Mo2O2BrCl7 (space group P1) by r²SCAN+rVV10 → energy of mixing from MoOCl4 and MoOBr4 in the I4 structure 1.280 meV/atom
Mo2O2Br7Cl (space group P1) by SevenNet-0+D3(BJ) (machine-learned potential) (remark: doubtful) → energy of mixing from MoOCl4 and MoOBr4 in the I4 structure -1.351 meV/atom